zinc-blende carborundum, substitutional erbium on the silicon site (ErSi), charge -1, no free-carrier scattering
functional: PBEsol (partly with r²SCAN force constants) + T-matrix and Boltzmann transport
remark: the same calculation in r2SCAN missed its lab check on dopants that give free carriers; the defect's scattering is probably a little low; from a small supercell, whose images affect the defect strongly
defect concentration for a 10% reduction in lattice thermal conductivity at 300 K: 1.8e+18 cm⁻³
defect concentration for a 50% reduction in lattice thermal conductivity at 300 K: 3.6e+19 cm⁻³